Ru in P6₃/mmc, substitutional-interstitial Si-O pair (Si on the Ru site), 96-site supercell by PBEsol on rescaled r2SCAN geometries (remark: not checked against measurements; only an order of magnitude, with no vibrational entropy) => log10 of the equilibrium pairing constant (the pairs' concentration over the product of the lone atoms', all per host atom, in dilute solution at 100 °C) 17.9, log10 of the equilibrium pairing constant (the pairs' concentration over the product of the lone atoms', all per host atom, in dilute solution at 400 °C) 10.0
Mo in Im-3m, substitutional Ru-Ru pair on Mo sites, 108-site supercell by PBEsol on rescaled r2SCAN geometries (remark: not checked against measurements; only an order of magnitude, with no vibrational entropy) => log10 of the equilibrium pairing constant (the pairs' concentration over the product of the lone atoms', all per host atom, in dilute solution at 100 °C) 2.1, log10 of the equilibrium pairing constant (the pairs' concentration over the product of the lone atoms', all per host atom, in dilute solution at 400 °C) 1.5
Cu in Fm-3m, Co-Cl pair (Co on Cu's site and Cl on Cu's site), 108-site supercell by PBEsol on rescaled r2SCAN geometries (remark: not checked against measurements; only an order of magnitude, with no vibrational entropy) => log10 of the equilibrium pairing constant (the pairs' concentration over the product of the lone atoms', all per host atom, in dilute solution at 100 °C) 2.3, log10 of the equilibrium pairing constant (the pairs' concentration over the product of the lone atoms', all per host atom, in dilute solution at 400 °C) 2.0
Ir in Fm-3m, F_Ir–O_Ir defect pair, with both F and O off-center,, 108-site supercell by RPBE on rescaled r2SCAN geometries (remark: not checked against measurements; may include binding to the vacancies beside the guests; the two sharing one site, which wasn't tried, may be lower; the interaction reaches far, so further shells and periodic images may matter; only an order of magnitude, with no vibrational entropy) => log10 of the equilibrium pairing constant (the pairs' concentration over the product of the lone atoms', all per host atom, in dilute solution at 100 °C) 18.5, log10 of the equilibrium pairing constant (the pairs' concentration over the product of the lone atoms', all per host atom, in dilute solution at 400 °C) 10.3